Au2NaCs3As2 (Pm) / r2SCAN+rVV10 / first-neighbor distance r(Au–As) 2.48 angstrom / first-neighbor distance r(Na–Au) 3.18 angstrom / first-neighbor distance r(Cs–As) 3.50 angstrom / first-neighbor distance r(Cs–Na) 3.61 angstrom
Sn4Zr3Sc2 (P2_1/c) / DFT-r2SCAN / first-neighbor distance r(Zr–Sn) 2.86 angstrom / first-neighbor distance r(Sc–Sn) 2.96 angstrom
C18H20Ag2N4O6S2 (P-1) / r2SCAN+rVV10 / first-neighbor distance r(N–H) 1.02 angstrom / first-neighbor distance r(C–H) 1.08 angstrom / first-neighbor distance r(C–O) 1.24 angstrom / first-neighbor distance r(C–N) 1.35 angstrom / closest C–C contact distance 1.38 angstrom / first-neighbor distance r(O–S) 1.45 angstrom
MgPd2Sb2 (Pmmn) / DFT-r2SCAN / first-neighbor distance r(Mg–Pd) 2.76 angstrom / first-neighbor distance r(Pd–Sb) 2.76 angstrom
ScSr2KCl8 (P2/m) / r2SCAN+rVV10 / first-neighbor distance r(Sc–Cl) 2.48 angstrom / first-neighbor distance r(Sr–Cl) 2.82 angstrom / first-neighbor distance r(K–Cl) 2.92 angstrom
HoCoB5O10 (P21/c) / r2SCAN+U / first-neighbor distance r(B–O) 1.34 angstrom / first-neighbor distance r(Co–O) 2.05 angstrom / first-neighbor distance r(Ho–O) 2.24 angstrom
AlPt2Sr (R-3m) / DFT-r2SCAN / first-neighbor distance r(Pt–Al) 2.53 angstrom / first-neighbor distance r(Sr–Pt) 3.21 angstrom / first-neighbor distance r(Sr–Al) 3.31 angstrom
Zn2Sc2Y (P4/mbm) / DFT-r2SCAN / closest Zn–Zn contact distance 2.79 angstrom / first-neighbor distance r(Sc–Zn) 2.87 angstrom / first-neighbor distance r(Y–Zn) 3.10 angstrom
V2ThBaO8 (P-3m1) / DFT-r2SCAN / first-neighbor distance r(V–O) 1.64 angstrom / first-neighbor distance r(Th–O) 2.30 angstrom / first-neighbor distance r(Ba–O) 2.84 angstrom
Ce6BO6N3 (P21) / DFT-r2SCAN / first-neighbor distance r(B–N) 1.47 angstrom / first-neighbor distance r(Ce–O) 2.29 angstrom
IrNi3Sr2As4 (P-4m2) / DFT-r2SCAN / first-neighbor distance r(Ni–As) 2.39 angstrom / first-neighbor distance r(Ir–As) 2.51 angstrom / first-neighbor distance r(Sr–As) 3.20 angstrom
AlCrIr2 (I4/mmm) / DFT-r2SCAN / first-neighbor distance r(Ir–Al) 2.62 angstrom / first-neighbor distance r(Ir–Cr) 2.62 angstrom
Cr2CoSeS3 (Imm2) / DFT-r2SCAN / first-neighbor distance r(Co–S) 2.26 angstrom / first-neighbor distance r(Co–Se) 2.37 angstrom / first-neighbor distance r(Cr–S) 2.41 angstrom
SnAg2BaSb2 (P-3m1) / r2SCAN+rVV10 / first-neighbor distance r(Ag–Sb) 2.84 angstrom / first-neighbor distance r(Ag–Sn) 3.16 angstrom / first-neighbor distance r(Ba–Sb) 3.52 angstrom
ThEuAs2 (R-3m) / r2SCAN+rVV10 / first-neighbor distance r(Th–As) 2.99 angstrom / first-neighbor distance r(Eu–As) 3.07 angstrom
HfTi4Bi (C2/m) / DFT-r2SCAN / closest Ti–Ti contact distance 2.82 angstrom / first-neighbor distance r(Hf–Ti) 2.97 angstrom / first-neighbor distance r(Ti–Bi) 3.00 angstrom
NH4CN7 (P2_1) / r2SCAN+rVV10 / first-neighbor distance r(H–N) 1.02 angstrom / closest N–N contact distance 1.13 angstrom / first-neighbor distance r(C–N) 1.33 angstrom
Ga2PtRhCa (P4/nmm) / DFT-r2SCAN / first-neighbor distance r(Rh–Ga) 2.46 angstrom / first-neighbor distance r(Pt–Ga) 2.49 angstrom / first-neighbor distance r(Ca–Rh) 3.19 angstrom
N2H7I (Pbcn) / r2SCAN+rVV10 / first-neighbor distance r(N–H) 1.02 angstrom / first-neighbor distance r(H–I) 2.72 angstrom
CoTiLiGe (F-43m) / DFT-r2SCAN / first-neighbor distance r(Li–Ge) 2.51 angstrom / first-neighbor distance r(Ti–Co) 2.51 angstrom
C4H16Cd2O15S (C2/c) / r2SCAN+rVV10 / first-neighbor distance r(H–O) 0.98 angstrom / first-neighbor distance r(H–C) 1.09 angstrom / first-neighbor distance r(C–O) 1.26 angstrom / first-neighbor distance r(O–S) 1.48 angstrom / first-neighbor distance r(Cd–O) 2.26 angstrom
ScZr2TaC4 (P2/m) / DFT-r2SCAN / first-neighbor distance r(Ta–C) 2.25 angstrom / first-neighbor distance r(Sc–C) 2.31 angstrom / first-neighbor distance r(Zr–C) 2.31 angstrom
PtGeS4 (P2/m) / r2SCAN+rVV10 / first-neighbor distance r(Ge–S) 2.38 angstrom / first-neighbor distance r(Pt–S) 2.38 angstrom
SrAu2In (R-3m) / DFT-r2SCAN / first-neighbor distance r(Au–In) 2.83 angstrom / first-neighbor distance r(Sr–Au) 3.26 angstrom